* Cr at the Σ13 (510)[001] symmetric tilt grain boundary in bcc Mo, Mo substitutional site, 1.3 Å off the boundary plane, 1 solute/0.76 nm²: r2SCAN (remark: this method missed its lab check) segregation energy relative to a substitutional site in bulk Mo (negative = favorable segregation) -0.48 eV